Formula  Symmetry  System  Theory  Remark  Substitution energy E_sub [eV]
ordered Ga0.75Al0.25As0.75Sb0.25  R3m  P-for-As substitution (site 2 of 3), site fraction 1/12  SCAN  doubtful: it includes the strain energy of another functional's geometry  -0.04
Pt5InBi  P4/mmm  Sn substituting for Bi, 1 in 4  r²SCAN+SOC  -  -1.23
thallium pentaphosphide  Pmc21  S-for-P substitution (site 4 of 8), site fraction 1/20  HSE06  -  0.52
Mn2Ni3Si  P63/mmc  Zn substituting for Si, 1 in 6  MACE-MPA-0 (machine-learned potential)  -  1.55
molybdenum diphosphide  Cmc21  N-for-P substitution (5-fold site), site fraction 1/24  PET-MAD-S 1.6 (machine-learned potential)  -  1.74
fergusonite lutetium tantalate  C2/c  Au-for-Ta substitution, site fraction 1/4  optB88-vdW  doubtful: it includes the strain energy of another functional's geometry  12.94
HfTaVSi6  P2  As-for-Si substitution (next to 1 Hf, 5 Si, 1 Ta and 3 V), site fraction 1/24  OFR2  doubtful: it includes the strain energy of another functional's geometry  0.21
Hf2Co6B  P4/mmm  Zr-for-Hf substitution, site fraction 1/8  MACE-MPA-0 (machine-learned potential)  -  0.25
Fe3Co2Ni7  Pm  Zn-for-Ni substitution (site 3 of 4), site fraction 1/14  HSE06  doubtful: it includes the strain energy of another functional's geometry  0.45
CrB4  Immm  P substituting for B, 1 in 24  HSE06  doubtful: it includes the strain energy of another functional's geometry  1.69
Co2Pd9Au  P4/mmm  Ni-for-Co substitution, site fraction 1/8  MS0  doubtful: it includes the strain energy of another functional's geometry  -5.18
Pb7S2Se3Te2  P-1  Br-for-Se substitution (site 1 of 2), site fraction 1/6  N12  doubtful: it includes the strain energy of another functional's geometry  0.05
ThIrAl  P31m  Fe-for-Ir substitution (next to 3 Al and 6 Th), site fraction 1/9  MACE-MPA-0 (machine-learned potential)  -  1.94
TiNi2Te3  P21/m  Nb-for-Ti substitution, site fraction 1/4  HSE06  doubtful: it includes the strain energy of another functional's geometry  0.41
TaIr  Pmma  Cd-for-Ir substitution (site 2 of 2), site fraction 1/12  HSE06  -  2.66
HfMoGa6  P4/mmm  Ti-for-Hf substitution, site fraction 1/4  PET-OMat-S (machine-learned potential)  -  0.00
La2Pt4CuSi3  C222  As-for-Si substitution (5-fold site), site fraction 1/9  SevenNet-0 (machine-learned potential)  -  0.35
tetragonal strontium titanium oxide  -  Ir-for-Ti substitution, site fraction 1/8  r2SCAN  doubtful  8.01
WNbS4  P-6m2  Fe-for-Nb substitution, site fraction 1/4  SevenNet-l3i5 (machine-learned potential)  doubtful: it includes the strain energy of another functional's geometry  1.73
PtCu3  Pm-3m  Cd substituting for Pt, 1 in 8  BEEF-vdW  doubtful: it includes the strain energy of another functional's geometry  0.54
germanium phosphide  -  Si-for-P substitution in a sheet, site fraction 1/18  PBEsol  -  1.41
Cu3In  I4/mmm  Au substituting for Cu (site 2 of 2), 1 in 24  HSE06  -  -0.23
CoNi4Si10  C2/m  Sb substituting for Si (site 1 of 5), 1 in 30  r2SCAN  -  2.18
CaB2GeO6  R-3  Ga-for-Ge substitution, site fraction 1/4  r²SCAN+rVV10  -  1.84